{"formula": "trigonal Pr2O2S(0001)/cubic Si(111) heterojunction, coincidence cell 2", "xc": "r2SCAN+rVV10 with HSE06 band edges", "remark": "4f levels left out", "barrier height for holes going from Pr2O2S to Si [eV]": -2.25, "barrier height for electrons going from Si to Pr2O2S [eV]": 0.512}
{"formula": "R-3m Sb2Te3(0001) on P42/nmc HgI2(001)", "xc": "r2SCAN+rVV10", "ideal work of separation [J/m²]": 0.192, "minimum interfacial distance [angstrom]": 3.82, "interface dipole Δ [eV]": -0.0332}